DFT results

Task: estimate the vdW-DF3-opt2 result for K2WCl4I2 [I4/mmm, #139].
Answer: computed energy gap 0.00 eV

Task: estimate the MACE-MPA-0 (machine-learned potential) result for ordered Mg0.25Hg0.75Se0.75Te0.25 [Pmm2, #25].
Answer: formation enthalpy -0.29 eV/atom

Q: What does PBEsol give for Al3B2As5 [Imm2]?
A: The formation enthalpy is -0.12 eV/atom.

Task: estimate the PBEsol result for Cd2Zn3Ga3 [R32, #155] (+3% biaxial strain parallel to (0001), zero out-of-plane strain) (remark: doubtful).
Answer: density of states within about 0.2 eV of the Fermi energy 0.356 states/eV per atom